DFT results

[CHGNet 0.3.0 (machine-learned potential)] Heusler AlHfNi2 in Fm-3m, cubic: volume per atom = 14.0 A^3/atom
[r²SCAN] rhombohedral Cr4MgS8 in R-3m, rhombohedral: density of states within about 0.4 eV of the Fermi energy = 0.430 states/eV per atom, DOS spin polarization near E_F = 81.85 %, maximum site-projected spin moment = 2.817 Bohr magnetons
[r²SCAN] pyrite-type N2Si, Si-site Ag, 1 in every 16 substituted: M_tot per cell = 1 Bohr magnetons, maximum site-projected spin moment = 0.333 Bohr magnetons
[r2SCAN-L] tetragonal AgAlCd2S4 in I-42m, tetragonal: volume per atom = 23.4 A^3/atom
[EAM (force field)] AgCu9 in C2/m, (010) surface, 5.4 Å film: surface formation energy = 1.27 J/m^2
[PET-OMAD-S (machine-learned potential)] rhombohedral Ag4Au in R-3m, rhombohedral: volume per atom = 16.7 A^3/atom
[DD-RSH-CAM] Zn8S3Se3Te2 in P3m1, As substituting for Te (site 1 of 2), 1 in 6 (remark: doubtful): M_tot per cell = 0.000 Bohr magnetons, maximum site-projected spin moment = 0.000 Bohr magnetons
[r²SCAN] orthorhombic B4P3Sb in Amm2, orthorhombic, neutral Sb self-interstitial, 64 atoms per supercell (remark: doubtful: the moment doesn't fit the electron count, so bands are partly filled on this k-mesh): calculated largest energy gap near the Fermi level = 0.536 eV, calculated gap between the highest occupied and lowest unoccupied levels = 0.000 eV